noncrystalline SiO2 surface with 4.1 OH per 100 Å², etch step (*O)3SiF + PF3(g) → (*O)2SiF2 + *OPF2 (PF3 breaking the Si-O back bond), Si site with initial bond lengths Si-F 1.58 Å and Si-O 1.60, 1.61, 1.63 Å, breaking the 1.63 Å bond, 1.45 nm² cell | HSE06-D3(BJ)//r2SCAN+rVV10 with a CCSD(T) cluster correction (remark: not checked against measurements; one patch of a glass that a learned potential made; one site of one small amorphous model; the reference surface relaxed to a lower form; the surface is metastable, as it has a lower form) | E_ads of the reactant (negative if bound) -0.43 eV | energy of the product state with respect to the non-interacting reactants -1.30 eV
amorphous InGaZnO4 (cooled at 3 K/ps), Zn atom (with a share of the trapped electrons; neighbours O at 1.97, 1.98 and 1.99 Å; nearest metal In at 2.58 Å; 1.99 Å from the defect) at an O vacancy (charge 0; the missing O was bonded to 1 In, 1 Ga and 1 Zn; nearest metals In at 1.7 Å, Zn at 2.0 Å, Ga at 2.1 Å, Zn at 2.8 Å and Ga at 3.1 Å) | r2SCAN ΔSCF (remark: not checked against measurements; a learned potential made the glass; it may ionize in a larger cell) | Zn 2p chemical shift in binding energy, referenced to the average of all Zn sites in the defect-free film -0.32 eV